Simulation summary

* RuGa2 (111)/Si2CN4 (100) junction: r2SCAN+rVV10 with HSE06 band edges valence band step from Si2CN4 to RuGa2 2.31 eV, conduction band step from Si2CN4 to RuGa2 -2.86 eV
* PdHg (111)/cubic CdSe (110) interface: r2SCAN+rVV10 shortest interatomic distance across the interface 2.44 Å, interface dipole potential step ΔV -0.316 eV
* Pt (100)/ZrW2 (111) interface, fit 4: r2SCAN+rVV10 work of separation (WoS) 6.61 J/m², shortest interatomic distance across the interface 2.48 Å, work function of Pt minus that of ZrW2 0.791 eV
* CoAl (110)/Al (110) interface, fit 2: r2SCAN+rVV10 work of separation (WoS) 2.99 J/m², shortest interatomic distance across the interface 2.43 Å, work function of CoAl minus that of Al 0.771 eV